Simulation summary

Crystal	Case	Functional	Remark	Isotropic hyperfine parameter A_iso of ¹⁴N [MHz]	Dipolar hyperfine coupling T of ¹⁴N (A∥ = A_iso + 2T) [MHz]
aluminum nitride (AlN)	Sc–N complex (Sc_{Al}–N_{i}), charge +2, spin 1/2, about Cs symmetry, nucleus: N with 4 Al at 1.83 to 1.91 Å, 2.91 Å from the atom with the most spin, mean of 2 alike	r2SCAN on HSE06 geometries	in a test radical the isotropic part was over 25% off the all-electron value	2.52	0.72